Computed values

low-density amorphous InGaZnO<sub>4</sub> (5.53 g/cm³), In atom (neighbours O at 2.07, 2.17, 2.20, 2.24 and 2.32 Å; nearest metal Ga at 3.09 Å; 2.11 Å from the defect) at an O vacancy (charge +1; the missing O was bonded to 2 In and 2 Ga; nearest metals Ga at 1.9 Å, In at 2.1 Å, Ga at 2.5 Å, In at 2.6 Å and Ga at 3.4 Å) by LAK on r2SCAN geometries (remark: a learned potential made the glass; this form is never the stable one in HSE06) => net s spin on the atom (in its PAW sphere) 0.030 electrons, net p spin on the atom (in its PAW sphere) 0.025 electrons, net d spin on the atom (in its PAW sphere) 0.010 electrons